First-principles data

[r²SCAN+U+rVV10] CrSbF10 (space group P21/c): bandgap pressure coefficient αP = -27.2 meV/GPa, theoretical band gap volume deformation potential = 0.47 eV, theoretical rate of change of the minimum vertical gap with the natural logarithm of volume = 0.42 eV, fractional change in magnetic moment per fractional change in volume = -0.03, B = 17.1 GPa
[r²SCAN+rVV10] Sr2Ga (space group C2/m): Drude plasma frequency = 1.48 eV, root-mean-square Fermi velocity = 2.59 ×10⁵ m/s, product of resistivity and mean free path = 62.8 ×10⁻¹⁶ Ω m², minimum plasma frequency = 1.26 eV, maximum plasma frequency = 1.80 eV, figure of merit ρλ along the optimal transport axis = 46.0 ×10⁻¹⁶ Ω m²